| Crystal | Symmetry | System | Method | Remark | Electron affinity (EA) [eV] | experiment |
|---|---|---|---|---|---|---|
| MoSSe | - | sheet, under +1% of biaxial strain in its plane | PBEsol | doubtful | 3.8 | - |
| Sn2GeSe6 | - | neutral Sn-on-Se antisite (next to 1 Ge and 2 Sn) in a sheet, 27-atom cell | PBE | doubtful | 4.8 | - |
| AuBr | P42/ncm | sheet, 2 layers | r²SCAN+D3(BJ) | - | 3.5 | - |
| ZrTiO4 | - | (001) film, about 8 Å thick ({001} on the underlying tetragonal axes), with Se for the outermost O | TPSS | - | 5.2 | - |
| Sb2Se3 | - | Ge substituting for Sb (6-fold site) in a sheet, 6.25% Ge | PW91 | - | 5.0 | - |
| Ga2Al3P2As3 | R3m | (11-20) surface, 4.0 Å film | PBE | - | 3.8 | - |
| (010)-oriented monoclinic CsGeBr$_2$Cl surface | Cm, no. 8 | 16.0 Å thick | HSE06@PBE | - | 3.0 | - |
| (010)-oriented monoclinic tantalum niobium oxide TaNbO$_5$ surface | P2$_1$/m, no. 11 | 7.7 Å thick | PBEsol | - | 4.0 | - |
| beta-gallium monoselenide | P6$_3$/mmc, no. 194 | 2D form, 4-layer-thick film | PBE+D3(BJ) | - | 4.0 | GaSe (phase not stated): electron affinity 3.35 eV |
| (001)-oriented trirutile-type magnesium ditantalate surface | - | 13.8 Å thick | HSE06@PBE | - | 4.1 | - |
| orthorhombic PbGePBr | Pmn2$_1$, no. 31 | 2D form, 2-layer-thick film | HSE06 | - | 4.5 | - |
| (110)-oriented chalcopyrite CGSe surface | - | 7.9 Å thick | PBEsol | - | 4.1 | CuGaSe2 (I-42d): electron affinity 4 eV |
| InAlGa2P4 | Cm | (010) surface, 4.0 Å film | PBE | - | 3.7 | - |
| (001)-oriented rutile titanium(IV) oxide surface | - | 7.3 Å thick | LDA | - | 4.4 | TiO2 (rutile, P42/mnm): electron affinity 4 eV (single crystal, vacuum-reduced n-type, derived using Au work function 4.9 eV, Au Schottky barrier height) |
| ordered Sb$_2$S$_{1.5}$Te$_{1.5}$ | - | 2D form | PBEsol | doubtful | 5.0 | - |
| (0001)-oriented A-type scandium sesquioxide surface | - | 11.1 Å thick | r2SCAN | - | 3.0 | - |